Formula  Case  Functional  Remark  Transition-state Bader charge of the reacting phosphorus atom [e]  Transition-state Bader charge of the reacting gallium atom [e]  Transition-state Bader charge of the reacting hydrogen atom [e]  Transition-state Bader charge of the reacting carbon atom [e]
GaP(110), otherwise clean  reaction CH3* + H* → CH4(g) (recombinative desorption) at two bonded surface atoms (Ga-CH3 and P-H), 1.25 nm² cell  r2SCAN+rVV10  charges from the smooth valence density  -0.72  0.95  0.06  -0.42